Simulation summary

DFT-r2SCAN predicts that Fe13Ni [Amm2] (-0.75% biaxial strain in the (100) plane) (remark: doubtful: it relaxed to a cell whose proportions differ from the given one's by over 8%) has a total magnetic moment per atom of 2.64 μB/atom.